Calculated properties

Within DFT (PBEsol), a cluster of 2 nickel atoms on a bare (101̄0)-oriented wurtzite ZnO substrate (lowest-lying isomer found, unreacted with the support) (remark: the same calculation in r2SCAN+rVV10 missed its lab check) is found to have an energy per atom relative to the bulk metal of 2.11 eV and a binding energy per atom against free atoms (positive if bound) of 3.35 eV. Within DFT (PBEsol), a cluster of 5 Co atoms on the clean rutile TiO₂(110) surface (lowest-lying isomer found, unreacted with the support) (remark: the same calculation in r2SCAN+rVV10 missed its lab check; depends on the slab's thickness) is found to have an energy per atom relative to the bulk metal of 1.73 eV and a binding energy per atom against free atoms (positive if bound) of 4.09 eV. a 2-atom palladium cluster on the bare (0001) face of β-Si₃N₄ (lowest-lying isomer found, unreacted with the support) was studied in r²SCAN+rVV10 (remark: this method missed its lab check; this method wrongly makes the bulk metal magnetic; the surface is metastable, as it has a lower form), where its energy per atom relative to the bulk metal equals 0.06 eV.